* AlF on Rh(100), periodic surface cell of 1.16 square nanometres: harmonic free energies on RPBE//rev-vdW-DF2 (remark: not checked against measurements; rough, and ignores reactions; a lower bound, as no denser layer was counted) θ_eq(200 °C, 10 Pa AlF) 13.8 per nm²